First-principles data

[r²SCAN] tetragonal Zr₂Pd₂Al (No. 127): states at the Fermi level per eV per atom of its element (Zr 4d) = 0.80, states at the Fermi level per eV per atom of its element (Pd 4d) = 0.15, states at the Fermi level per eV per atom of its element (Al 3p) = 0.40
[r²SCAN] TiTaMo (C2/m): states at the Fermi level per eV per atom of its element (Ti 3d) = 1.17, states at the Fermi level per eV per atom of its element (Ta 5d) = 0.66, states at the Fermi level per eV per atom of its element (Mo 4d) = 0.45
[r²SCAN] monoclinic Zn₄GaAl₅ (No. 12): states at the Fermi level per eV per atom of its element (Zn 3d) = 0.016, states at the Fermi level per eV per atom of its element (Ga 4s) = 0.10, states at the Fermi level per eV per atom of its element (Ga 4p) = 0.31, states at the Fermi level per eV per atom of its element (Al 3p) = 0.32
[r2SCAN+rVV10] BaAg2BiSb (P4/nmm): states at the Fermi level per eV per atom of its element (Ba 5d) = 0.20, states at the Fermi level per eV per atom of its element (Ag 4d) = 0.072, states at the Fermi level per eV per atom of its element (Bi 6s) = 0.039, states at the Fermi level per eV per atom of its element (Bi 6p) = 0.51, states at the Fermi level per eV per atom of its element (Sb 5s) = 0.009, states at the Fermi level per eV per atom of its element (Sb 5p) = 0.44
[r²SCAN] tetragonal CrFePt₂ (No. 119): states at the Fermi level per eV per atom of its element (Cr 3d) = 0.82, states at the Fermi level per eV per atom of its element (Fe 3d) = 0.54, states at the Fermi level per eV per atom of its element (Pt 5d) = 0.44
[r²SCAN] tetragonal Co₃ZnAl₂ (No. 123): states at the Fermi level per eV per atom of its element (Co 3d) = 0.50, states at the Fermi level per eV per atom of its element (Zn 3d) = 0.021, states at the Fermi level per eV per atom of its element (Al 3p) = 0.095
[r²SCAN] cubic K₃Cd₄F₁₂ (No. 204): states at the Fermi level per eV per atom of its element (Cd 4d) = 0.40, states at the Fermi level per eV per atom of its element (F 2p) = 0.39
[r²SCAN] tetragonal Rh₂ZrIn (No. 139): states at the Fermi level per eV per atom of its element (Rh 4d) = 0.25, states at the Fermi level per eV per atom of its element (Zr 4d) = 0.35, states at the Fermi level per eV per atom of its element (In 5s) = 0.014, states at the Fermi level per eV per atom of its element (In 5p) = 0.23
[r²SCAN] tetragonal Pd₆GaSb (No. 123): states at the Fermi level per eV per atom of its element (Pd 4d) = 0.30, states at the Fermi level per eV per atom of its element (Ga 4s) = 0.077, states at the Fermi level per eV per atom of its element (Ga 4p) = 0.038, states at the Fermi level per eV per atom of its element (Sb 5s) = 0.003, states at the Fermi level per eV per atom of its element (Sb 5p) = 0.080
[r²SCAN] tetragonal Hf₂RuAu (No. 123): states at the Fermi level per eV per atom of its element (Hf 5d) = 0.81, states at the Fermi level per eV per atom of its element (Ru 4d) = 0.28, states at the Fermi level per eV per atom of its element (Au 5d) = 0.13
[r²SCAN] tetragonal Ca₂Au₃Zn₄Sn (No. 115): states at the Fermi level per eV per atom of its element (Ca 3d) = 0.56, states at the Fermi level per eV per atom of its element (Au 5d) = 0.066, states at the Fermi level per eV per atom of its element (Zn 3d) = 0.007, states at the Fermi level per eV per atom of its element (Sn 5s) = 0.061, states at the Fermi level per eV per atom of its element (Sn 5p) = 0.42
[r²SCAN] Sc5Rh4Al (P4/mmm): states at the Fermi level per eV per atom of its element (Sc 3d) = 0.30, states at the Fermi level per eV per atom of its element (Rh 4d) = 0.27, states at the Fermi level per eV per atom of its element (Al 3p) = 0.20
[r²SCAN] La2CoAuN (P4/mmm): states at the Fermi level per eV per atom of its element (La 5d) = 0.59, states at the Fermi level per eV per atom of its element (La 4f) = 0.092, states at the Fermi level per eV per atom of its element (Co 3d) = 0.68, states at the Fermi level per eV per atom of its element (Au 5d) = 0.080, states at the Fermi level per eV per atom of its element (N 2p) = 0.072
[r²SCAN] monoclinic Fe₂Ni₃Ir₅ (No. 12): states at the Fermi level per eV per atom of its element (Fe 3d) = 0.47, states at the Fermi level per eV per atom of its element (Ni 3d) = 0.70, states at the Fermi level per eV per atom of its element (Ir 5d) = 0.75
[r²SCAN] monoclinic LuRuGa₂ (No. 11): states at the Fermi level per eV per atom of its element (Lu 5d) = 0.36, states at the Fermi level per eV per atom of its element (Lu 4f) = 0.004, states at the Fermi level per eV per atom of its element (Ru 4d) = 0.69, states at the Fermi level per eV per atom of its element (Ga 4s) = 0.032, states at the Fermi level per eV per atom of its element (Ga 4p) = 0.25
[r²SCAN] tetragonal SrHf₂Pt₂ (No. 139): states at the Fermi level per eV per atom of its element (Sr 4d) = 0.61, states at the Fermi level per eV per atom of its element (Hf 5d) = 0.62, states at the Fermi level per eV per atom of its element (Pt 5d) = 0.12
[r²SCAN] cubic V₄Ni₂N (No. 227): states at the Fermi level per eV per atom of its element (V 3d) = 0.79, states at the Fermi level per eV per atom of its element (Ni 3d) = 0.48, states at the Fermi level per eV per atom of its element (N 2p) = 0.045
[r²SCAN] LaPt2In (P63/mmc): states at the Fermi level per eV per atom of its element (La 5d) = 0.52, states at the Fermi level per eV per atom of its element (La 4f) = 0.072, states at the Fermi level per eV per atom of its element (Pt 5d) = 0.17, states at the Fermi level per eV per atom of its element (In 5s) = 0.060, states at the Fermi level per eV per atom of its element (In 5p) = 0.62
[r²SCAN] Y4ZrAs5 (I4/m): states at the Fermi level per eV per atom of its element (Y 4d) = 0.25, states at the Fermi level per eV per atom of its element (Zr 4d) = 0.64, states at the Fermi level per eV per atom of its element (As 4s) = 0.002, states at the Fermi level per eV per atom of its element (As 4p) = 0.081
[r²SCAN] orthorhombic CaPd₂Ag₁₀ (No. 69): states at the Fermi level per eV per atom of its element (Ca 3d) = 0.32, states at the Fermi level per eV per atom of its element (Pd 4d) = 0.27, states at the Fermi level per eV per atom of its element (Ag 4d) = 0.043
[r²SCAN] Ca2Ir4GeAs3 (P-4m2): states at the Fermi level per eV per atom of its element (Ca 3d) = 0.23, states at the Fermi level per eV per atom of its element (Ir 5d) = 0.32, states at the Fermi level per eV per atom of its element (Ge 4s) = 0.031, states at the Fermi level per eV per atom of its element (Ge 4p) = 0.33, states at the Fermi level per eV per atom of its element (As 4s) = 0.025, states at the Fermi level per eV per atom of its element (As 4p) = 0.21
[r²SCAN] orthorhombic VMoB₃ (No. 63): states at the Fermi level per eV per atom of its element (V 3d) = 0.72, states at the Fermi level per eV per atom of its element (Mo 4d) = 0.68, states at the Fermi level per eV per atom of its element (B 2p) = 0.083
[r2SCAN+rVV10] hexagonal Ni₂SbSe₂ (No. 194): states at the Fermi level per eV per atom of its element (Ni 3d) = 0.39, states at the Fermi level per eV per atom of its element (Sb 5s) = 0.017, states at the Fermi level per eV per atom of its element (Sb 5p) = 0.14, states at the Fermi level per eV per atom of its element (Se 4p) = 0.48
[r²SCAN] monoclinic NbFeSi (No. 11): states at the Fermi level per eV per atom of its element (Nb 4d) = 0.68, states at the Fermi level per eV per atom of its element (Fe 3d) = 0.73, states at the Fermi level per eV per atom of its element (Si 3p) = 0.11
[r²SCAN] Hf4ZnGa11 (P4mm): states at the Fermi level per eV per atom of its element (Hf 5d) = 0.42, states at the Fermi level per eV per atom of its element (Zn 3d) = 0.010, states at the Fermi level per eV per atom of its element (Ga 4s) = 0.033, states at the Fermi level per eV per atom of its element (Ga 4p) = 0.11
[r²SCAN] hexagonal Mg₂NbB₆ (No. 191): states at the Fermi level per eV per atom of its element (Nb 4d) = 0.57, states at the Fermi level per eV per atom of its element (B 2p) = 0.13
[r²SCAN] tetragonal Ca₂IrPd₃Ge₄ (No. 115): states at the Fermi level per eV per atom of its element (Ca 3d) = 0.29, states at the Fermi level per eV per atom of its element (Ir 5d) = 0.52, states at the Fermi level per eV per atom of its element (Pd 4d) = 0.23, states at the Fermi level per eV per atom of its element (Ge 4s) = 0.045, states at the Fermi level per eV per atom of its element (Ge 4p) = 0.37
[r²SCAN] VWMo6 (P4/mmm): states at the Fermi level per eV per atom of its element (V 3d) = 0.57, states at the Fermi level per eV per atom of its element (W 5d) = 0.31, states at the Fermi level per eV per atom of its element (Mo 4d) = 0.38
[r²SCAN] tetragonal WFeCo₂ (No. 123): states at the Fermi level per eV per atom of its element (W 5d) = 0.24, states at the Fermi level per eV per atom of its element (Fe 3d) = 0.35, states at the Fermi level per eV per atom of its element (Co 3d) = 0.29
[r²SCAN] Ag3PdF8 (C222): states at the Fermi level per eV per atom of its element (Ag 4d) = 1.16, states at the Fermi level per eV per atom of its element (Pd 4d) = 0.12, states at the Fermi level per eV per atom of its element (F 2p) = 0.23
[r²SCAN] Sr3IrIn3Ge2 (P-62m): states at the Fermi level per eV per atom of its element (Sr 4d) = 0.58, states at the Fermi level per eV per atom of its element (Ir 5d) = 0.75, states at the Fermi level per eV per atom of its element (In 5s) = 0.080, states at the Fermi level per eV per atom of its element (In 5p) = 0.67, states at the Fermi level per eV per atom of its element (Ge 4s) = 0.019, states at the Fermi level per eV per atom of its element (Ge 4p) = 0.57
[r²SCAN] Sr2Ag3InGe4 (P-4m2): states at the Fermi level per eV per atom of its element (Sr 4d) = 0.20, states at the Fermi level per eV per atom of its element (Ag 4d) = 0.079, states at the Fermi level per eV per atom of its element (In 5s) = 0.011, states at the Fermi level per eV per atom of its element (In 5p) = 0.066, states at the Fermi level per eV per atom of its element (Ge 4s) = 0.038, states at the Fermi level per eV per atom of its element (Ge 4p) = 0.41